Calculated properties

rev-vdW-DF2 run on Sc2CS(11-20) surface (space group P63/mmc, hexagonal), 6.8 Å film (remark: doubtful: it includes the strain energy of another functional's geometry) finished: specific surface energy = 1.84 J m-2
WC run on Al4Cu2Ag(100) surface (space group I4mm, tetragonal), 6.9 Å film (remark: doubtful: the cell's symmetry or starting geometry may have kept it from a lower structure) finished: specific surface energy = 1.37 J m-2
vdW-DF-cx run on PdTe(11-20) surface (space group R3m, rhombohedral), 22.1 Å film (remark: doubtful: it includes the strain energy of another functional's geometry) finished: specific surface energy = 0.70 J m-2
DFT-HSE06 run on IrMnCaGe2(100) surface (space group I-4m2, tetragonal), 4.0 Å film (remark: doubtful: it includes the strain energy of another functional's geometry) finished: specific surface energy = 1.07 J m-2
SG4 run on Nb4Ti(100) surface (space group C2/m, monoclinic), 6.7 Å film finished: specific surface energy = 2.71 J m-2
DFT-PBEsol run on Ni5RhTi6(100) surface (space group C2/m, monoclinic), 6.4 Å film finished: specific surface energy = 2.13 J m-2
vdW-DF-C09 run on AgCoY4(100) surface (space group C2/c, monoclinic), 12.2 Å film (remark: doubtful: it includes the strain energy of another functional's geometry) finished: specific surface energy = 1.49 J m-2
DFT-r2SCAN run on InAg(10-10) surface (space group P6/mmm, hexagonal), 8.2 Å film finished: specific surface energy = 0.53 J m-2